{"compound": "orthorhombic Au3 Rh3 Sc2", "space_group": "Pmmm", "method": "r2SCAN", "worst-axis ρ_0λ [×10⁻¹⁶ Ω m²]": 16.2}
{"compound": "cubic Cr2 Mn1 O4", "space_group": "Fd-3m", "method": "r²SCAN+U", "η of the EFG at O": 0.00, "O NQCC (absolute value) [MHz]": 0.101, "highest NQR transition frequency for O [MHz]": 0.030}